We ran DFT-r2SCAN on CuHf2Sb3 in P-4m2 and found that its CIELAB lightness L* is 72, its CIELAB a* (+ red, − green) is 8, its b* (CIELAB color) is 4 and its C* is 8.

We ran DFT-r2SCAN on In2Au5Cu in Pbam and found that its CIELAB lightness L* is 87, its CIELAB a* (+ red, − green) is 1, its b* (CIELAB color) is 6 and its C* is 6.

When Ga6PdCa2 in P-3m1 is calculated with DFT-r2SCAN, the CIELAB lightness L* is 85, the CIELAB a* (+ red, − green) is 0.00, the b* (CIELAB color) is 7 and the C* is 7.

We ran DFT-r2SCAN on Ga3RhY2 in Cm and found that its CIELAB lightness L* is 76, its CIELAB a* (+ red, − green) is 4, its b* (CIELAB color) is 3 and its C* is 4.